crystal  space group  case  theory  result
ScAlO3  C2/m  -  DFT (PBE)  conduction-band effective mass 1.35 m₀
orthorhombic Cu2In3Sn  Amm2  under 4.5 GPa  DFT (r2SCAN)  longest Sn bond length in the first coordination shell 3.204 Å; volume change -6.271 %